DFT (r2SCAN) predicts that an In atom (with a share of the trapped electrons; neighbours O at 2.16, 2.17, 2.19 and 2.23 Å; nearest metal In at 2.81 Å; 1.52 Å from the defect) at an O vacancy (charge 0; the missing O was bonded to 3 In and 1 Zn; nearest metals In at 1.5 Å, In at 2.0 Å, In at 2.4 Å, Zn at 2.5 Å and Zn at 3.1 Å) in InGaZnO4 in the amorphous phase (remark: not checked against measurements; a learned potential made the glass; with the core hole its sign may differ) has an initial-state In 1s core-level binding energy shift relative to the In average in the defect-free film of 0.43 eV and an In 1s binding energy shift in the initial-state approximation, relative to the same atom without the defect of 0.75 eV.